Calculated properties

DD-PBE0 on HSE06 geometries predicts that a substitutional Co impurity at the Ti site (Co_Ti) in tetragonal TiSrO3 (charge 0, spin 1/2, about C1 symmetry, nucleus: Sr with 12 O at 2.68 to 2.83 Å, 3.33 Å from the atom with the most spin) (remark: some of the distortion may be the host's own; the isotropic part lacks core polarization) has an isotropic hyperfine interaction constant A_iso for ⁸⁷Sr of -1.90 MHz and an axial part (A∥ − A_iso)/2 of the ⁸⁷Sr hyperfine interaction of -0.41 MHz.